With HSE06 + SOC, we obtain for positive charge carriers (holes) in CaCs4F12Mg3 (space group R-3m, No. 166) (remark: The holes are so heavy that they may hop rather than move in bands, which the calculation assumes) a Seebeck coefficient (1e+18 cm⁻³ doping, 300 K) of 801 μV K⁻¹, a Seebeck coefficient (1e+19 cm⁻³ doping, 300 K) of 603 μV K⁻¹, a Seebeck coefficient (1e+20 cm⁻³ doping, 300 K) of 404 μV K⁻¹ and a Seebeck coefficient (1e+21 cm⁻³ doping, 300 K) of 201 μV K⁻¹.